compound	space group	system	method	remark	result
Mg$_{2}$Pb$_{5}$S$_{7}$	C2/m	neutral sulfur-on-lead antisite (SPb) (site 2 of 3), 42-atom cell	r2SCANh	-	computed largest gap near E$_{F}$ 0.836 eV; computed energy separation between the highest filled and lowest empty states 0.111 eV
BaPtPdIn$_{2}$(100) slab	P4/nmm	9.5 Å film	HSE06	doubtful: it includes the strain energy of another functional's geometry	surface energy 0.70 J m-2
ScZrRh$_{2}$	Fm$\bar{3}$m	indium substitutional on zirconium (InZr), 1 in 8	r2SCAN	doubtful: the average over energy may be far from the value at the Fermi level itself, and can even change the other way	density of states N(E) averaged over approximately E$_{F}$ ± 0.4 eV 0.681 states/eV per atom
barium monoaluminate	P2$_{1}$/m	-	HSE06	-	average distance d$_{avg}$ from Ba to the 7 nearest atoms 2.672 Å
Ti$_{5}$Ru$_{4}$Cu	P4/m	-	HISS	-	computed band-gap energy 0.00 eV
TiMoGe$_{4}$(110) slab	F222	8.5 Å film	HSE06	-	computed direct gap E$_{g}$,dir 0.351 eV
ZrTi$_{3}$PdAu	I4/mmm	-	PET-OMat-S (machine-learned potential)	doubtful: it relaxed to a cell whose proportions differ from the given one's by over 8%	enthalpy of formation -0.39 eV per atom
IrAu$_{2}$Zn$_{5}$(100) slab	I4/mmm	6.0 Å film	r2SCAN+SOC	-	density of states N(E) averaged over approximately E$_{F}$ ± 0.2 eV 0.281 states/eV per atom